* ordered Mg0.25Zn0.25Hg0.5Se0.25Te0.75 (Pm): PET-OMat-S (machine-learned potential) ΔE vs. Pmm2 order -3.620 meV per atom
* AlGaS2Te (Imm2): r2SCAN0 (remark: doubtful: it includes the strain energy of another functional's geometry) ΔE vs. Pmm2 order -0.040 meV per atom